Calculated properties

We ran HSE on monoclinic BiO$_{2}$S$_{4}$Sb$_{3}$ (Cm) (remark: doubtful: it includes the strain energy of another functional's geometry) and found that its excess enthalpy over a mechanical mixture of C2/m Bi$_{2}$OS$_{2}$ and C2/m Sb$_{2}$OS$_{2}$ is 22.06 meV per atom.